PBEsol run on SrAg2O2 (I41/amd) (remark: doubtful: two programs disagree under PBEsol) finished: frequency of the lowest Γ-point optical mode (negative values denote imaginary frequencies) = 30.85 1/cm